CdF₂ (111) surface, reaction Cd* + 2 F* + HI(g) → Cd vacancy + CdFI(g) + HF(g) at a top Cd atom (originally bonded to 7 F), 1.50 nm² supercell | RPBE//r2SCAN+rVV10 (remark: r2SCAN+rVV10 missed its lab check on which materials etch) | overall reaction energy per atom removed 1.22 eV
monoclinic HfO2 (P21/c), Lu on Hf's site next to Sc on Hf's site, charge -1, spin 1/2, about C1 symmetry, nucleus: Hf with 7 O at 2.03 to 2.27 Å, 3.87 Å from the atom with the most spin | HSE06 hybrid DFT (remark: this charge is never the stable one; the isotropic part lacks core polarization) | ¹⁷⁷Hf principal hyperfine coupling constant (smallest in magnitude) -2.09 MHz | hafnium-177 hyperfine interaction tensor eigenvalue with the middle absolute value -2.19 MHz | ¹⁷⁷Hf principal hyperfine coupling constant (largest in magnitude) -2.21 MHz
fluorinated anatase TiO₂ (101) with 5.2 terminal F per nm² plus 5.2 bridging F per nm², surface Ti atom (bonded to 2 F and 4 O, and to O of the adsorbate; 1.5 Å below the adsorbate-free surface's top heavy atom) beside intact adsorbed HCOOH, surface coverage 0.86 nm⁻² | r2SCAN+rVV10 | shortest Ti–F bond 1.76 Å | distance from Ti to its farthest bonded F neighbor 1.99 Å | shortest Ti–O bond 1.91 Å | distance from Ti to its farthest bonded O neighbor 2.14 Å | surface–adsorbate Ti–O bond length 2.19 Å
α-quartz SiO₂(101̄0) with 7.6 vicinal OH/nm², surface Si atom (bonded to 3 O, and to O of the adsorbate; 1.4 Å below the adsorbate-free surface's top heavy atom) beside reacted atomic O (turned into HO2 (with OH from the slab, on Si)), surface coverage 0.76 nm⁻² | r2SCAN+rVV10 (remark: other products may be lower) | shortest Si–O bond 1.61 Å | distance from Si to its farthest bonded O neighbor 1.62 Å | surface–adsorbate Si–O bond length 1.65 Å
Nb4N3 (I4/mmm), interstitial F, another low site, F next to 6 Nb and 5 N, 1.90 Å from the nearest ideal Nb site | r2SCAN meta-GGA (remark: rough, from a coarse k-mesh) | V_rel 6.9 Å³
β-SiC, Mg(Si), 3C polytype, charge 0, spin 1, about C3v symmetry, nucleus: C with 3 Si at 1.82 Å and 1 Mg at 2.04 Å, 3.44 Å from the atom with the most spin | HSE06 hybrid DFT | carbon-13 contact hyperfine coupling -2.93 MHz | axial component b of the carbon-13 hyperfine tensor (A∥ = a + 2b) -0.43 MHz | spin density integrated over the atom's Voronoi cell 0.010 electrons | s-orbital spin population in the atom's PAW sphere -0.001 electrons | l = 1 component of the spin population in the atom's PAW sphere 0.007 electrons
diffusion of the pair of substitutional S and a vacancy on Ru sites along the Σ5 (210)[001] symmetric tilt grain boundary in CsCl-type RuAl | RPBE (remark: not checked against measurements; the defect's lowest form includes an antisite, and might come apart) | segregation energy relative to the same defect in bulk RuAl (negative = favourable) -1.88 eV
hydroxylated wz-ZnO(0001) (5.6 μ-OH nm⁻²), surface O atom (bonded to H and 2 Zn; accepting an H bond from O; 0.2 Å above the adsorbate-free surface's top heavy atom) beside intact adsorbed ClF3, surface coverage 0.92 nm⁻² | r2SCAN ΔSCF on r2SCAN+rVV10 geometries (remark: its lab check passed, but had no case like this; the slab has an unscreened polarization field; partly dissociated, with a bond stretched by over 18%; the slab's own field lowers the top's lines by roughly 0.2 eV against the substrate's; at best metastable, as a reacted form is lower; a bond of the surface opens) | O 1s BE (vs. E_vac of the adsorbate-free surface, one-point calibration to experiment) 534.83 eV | ΔBE(O 1s) vs. the substrate peak 1.56 eV | initial-state contribution to the O 1s core-level shift relative to the substrate peak 0.49 eV
amorphous Si₂₈B₆P₄O₇₅ (BPSG, 3 B : 2 P : 14 Si), reaction P-O + HCl → P-Cl + H-O of one molecule with one P-O bond, one reaction site chosen for a low transition state: 1.56 Å bond, attacked P 4-fold coordinated by O, leaving O linked to 1 P and 1 Si at 134° from the bond | r2SCAN+rVV10 (remark: the glass is a bond-switching model; other bonds change too; the highest of 2 saddles) | zero-point vibrational energy (ZPVE) correction to the saddle-point energy relative to the free molecule and the gas-free glass 0.04 eV
CO-precovered Rh(211) (7.3 CO per nm²) with adsorbed Rh(CH₂CHCH₂)₃, supercell area of 1.78 nm² | rev-vdW-DF2 (remark: an adsorbed state may be short-lived) | d_min(Rh_ads-Rh_surf) 2.68 Å | shortest C-Rh distance (adsorbate C, surface Rh) 2.10 Å | max. Rh-C bond length (adsorbate) 2.28 Å | max. C-C bond length (adsorbate) 1.47 Å
gaseous Nb(hmds)(CH2tBu)2(C3H9NSi) (CH2tBu has SMILES CC(C)(C)[CH2-], C3H9NSi has SMILES C[Si](C)(C)[N-2]), from the crystal with space group P1̄, Z = 4 per primitive cell, hypothetical packing taken from the Ta analogue | rev-vdW-DF2 | permanent dipole moment 1.40 D | mean r(Nb–N) 1.892 Å | mean r(Nb–C) 2.185 Å
a parallel bilayer of CdCl2 on ZrSe2 in AbC BcA stacking, sites lettered from the bottom, anions in capitals, strained to a common lattice | HSE06-D3(BJ) on r2SCAN+rVV10 geometries (remark: not checked against measurements) | electrostatic potential offset between vacuum plateaus (top minus bottom) 19.4 mV